compound & space group & method & remark & result \\
\hline
ZnMn$_4$O$_5$ & No. 186 & r2SCAN+U & - & largest atomic moment 4.00 μB; magnetisation 0.00 T; lead of parallel spins over the best other order -137 meV per magnetic atom \\
LiCaFeN$_2$ & No. 156 & DFT-r2SCAN & - & largest atomic moment 3.26 μB; magnetisation 0.00 T; lead of parallel spins over the best other order -366 meV per magnetic atom \\
GeRuO$_3$ & No. 36 & DFT-r2SCAN & - & largest atomic moment 0.91 μB; magnetisation 0.10 T; size of the spin polarisation at Fermi level 67 %; lead of parallel spins over the best other order 4 meV per magnetic atom \\
NiSnSb$_2$S$_6$ & No. 12 & r2SCAN+rVV10 & - & largest atomic moment 1.35 μB; magnetisation 0.00 T; lead of parallel spins over the best other order -46 meV per magnetic atom \\
BaMn$_2$N$_2$ & No. 62 & DFT-r2SCAN & - & largest atomic moment 3.38 μB; magnetisation 0.00 T; lead of parallel spins over the best other order -351 meV per magnetic atom \\
Mo$_8$O$_{21}$ & No. 7 & r2SCAN+U & - & largest atomic moment 0.93 μB; magnetisation 0.00 T; lead of parallel spins over the best other order -4 meV per magnetic atom \\
Mo3N4 & P-31m & DFT-r2SCAN & the magnetic order is undecided & largest atomic moment 0.52 μB; magnetisation 0.04 T; size of the spin polarisation at Fermi level 59 %; lead of parallel spins over the best other order 1 meV per magnetic atom \\
Y$_5$Pt$_2$Bi & No. 38 & DFT-r2SCAN & the magnetic order is undecided & largest atomic moment 0.10 μB; magnetisation 0.02 T; size of the spin polarisation at Fermi level 16 % \\
Cu5NbO4 & P21/c & DFT-r2SCAN & the magnetic order is undecided & largest atomic moment 0.27 μB; magnetisation 0.04 T; size of the spin polarisation at Fermi level 50 %; lead of parallel spins over the best other order 0.0 meV per magnetic atom \\
CaMnO(SeO$_3$) & No. 62 & r2SCAN+U & - & largest atomic moment 4.05 μB; magnetisation 0.00 T; lead of parallel spins over the best other order -20 meV per magnetic atom \\
CaAgCoF$_6$ & No. 19 & r2SCAN+U & the magnetic order is undecided & largest atomic moment 3.10 μB; magnetisation 0.00 T; lead of parallel spins over the best other order -1 meV per magnetic atom \\
InVTe$_3$ & No. 11 & r2SCAN+rVV10 & the magnetic order is undecided & largest atomic moment 2.19 μB; magnetisation 0.15 T; size of the spin polarisation at Fermi level 95 %; lead of parallel spins over the best other order 0.0 meV per magnetic atom \\
Pt$_2$Au$_2$IrO$_5$ & No. 31 & DFT-r2SCAN & the magnetic order is undecided & largest atomic moment 0.19 μB; magnetisation 0.00 T; size of the spin polarisation at Fermi level 0.00 %; lead of parallel spins over the best other order -2 meV per magnetic atom \\
NiCoSnS$_4$ & No. 62 & r2SCAN+rVV10 & - & largest atomic moment 1.01 μB; magnetisation 0.00 T; size of the spin polarisation at Fermi level 0.00 %; lead of parallel spins over the best other order -9 meV per magnetic atom \\
BaFePdAs$_2$ & No. 156 & DFT-r2SCAN & - & largest atomic moment 3.15 μB; magnetisation 0.00 T; size of the spin polarisation at Fermi level 0.00 %; lead of parallel spins over the best other order -215 meV per magnetic atom \\
CrRhS$_3$ & No. 148 & r2SCAN+rVV10 & - & largest atomic moment 2.63 μB; magnetisation 0.00 T; lead of parallel spins over the best other order -31.1 meV per magnetic atom \\
Cu$_7$V$_2$O$_6$ & No. 147 & r2SCAN+U & the magnetic order is undecided & largest atomic moment 0.85 μB; magnetisation 0.07 T; size of the spin polarisation at Fermi level 18 %; lead of parallel spins over the best other order 2.8 meV per magnetic atom \\
Cr$_2$NbO$_6$ & No. 13 & r2SCAN+U & the magnetic order is undecided & largest atomic moment 2.40 μB; magnetisation 0.23 T; size of the spin polarisation at Fermi level 100 %; lead of parallel spins over the best other order -2 meV per magnetic atom \\
PdPt7 & Fm-3m & DFT-r2SCAN & the magnetic order is undecided & largest atomic moment 0.23 μB; magnetisation 0.15 T; lead of parallel spins over the best other order 0.0 meV per magnetic atom \\
chromium monosilicide & No. 63 & DFT-r2SCAN & - & largest atomic moment 2.24 μB; magnetisation 0.00 T; size of the spin polarisation at Fermi level 0.00 %; lead of parallel spins over the best other order -43.3 meV per magnetic atom \\
GdCo & No. 194 & DFT-r2SCAN & - & largest atomic moment 7.32 μB; magnetisation 1.80 T; size of the spin polarisation at Fermi level 7 %; lead of parallel spins over the best other order -125 meV per magnetic atom \\
CoHfS$_3$ & No. 156 & r2SCAN+rVV10 & the magnetic order is undecided & largest atomic moment 2.15 μB; magnetisation 0.00 T; size of the spin polarisation at Fermi level 5 %; lead of parallel spins over the best other order -114 meV per magnetic atom \\
manganese monoselenide & No. 129 & DFT-r2SCAN & - & largest atomic moment 4.11 μB; magnetisation 0.00 T; lead of parallel spins over the best other order -353 meV per magnetic atom \\
Ti$_2$AuZnSb$_3$ & No. 8 & r2SCAN+rVV10 & - & largest atomic moment 0.50 μB; lead of parallel spins over the best other order -16 meV per magnetic atom \\